Calculated properties

cubic perovskite MgKF₃ by HSE06 -> computed band gap E_g 9.46 eV
ReTe2 in P21/c by r2SCAN+rVV10 -> computed band gap E_g 0.72 eV